transition-state theory on r2SCAN+rVV10 (no better than guessing on published processes) predicts that the initial uptake of bis(ethylcyclopentadienyl)ruthenium after the inhibitor (dimethylamino)trimethylsilane (100 Pa; a layer with a one-molecule gap in each cell wherever it stays, which leaves SiOCH with none) on Ru(0001), with a full layer of H in fcc hollows versus methylated amorphous SiO2 (a model of SiOCH), with 2.8 Si-CH3 and 1.4 OH per nm² (gas-phase precursor at a pressure of 10 Pa) (remark: this method missed its lab check on sticking probabilities; first steps on ideal surfaces, not a film's selectivity; one patch of a glass that a learned potential made; the slab may have a lower form; this approach missed its lab check on selectivity; uptake on H-covered Ru may be too high; uptake on SiOCH may be too high) has a log10 of the uptake rate on H-covered Ru over that on SiOCH (250 °C) of 6.9 and a log10 of the uptake rate on H-covered Ru over that on SiOCH (350 °C) of 5.0.